Computed values

According to r²SCAN, orthorhombic La2CuO4 has an energy above the convex hull of 25 meV/atom, an atomization energy per atom of 6.15 eV atom⁻¹ and a density ρ of 7.05 g cm⁻³. In experiments on it, the density is 7.03 g/cm³ (single crystal, annealed in N2).